Simulation summary

Task: estimate the r2SCAN+rVV10 result for In5Te3 (No. 63).
Answer: per-atom electron population of the occupied In(5s) states 1.5, occupied In 5s band centre relative to EF -4.08 eV, per-atom electron population of the occupied In(5p) states 1.4, per-atom electron population of the occupied Te(5s) states 1.8, occupied Te 5s band centre relative to EF -11.03 eV and per-atom electron population of the occupied Te(5p) states 4.2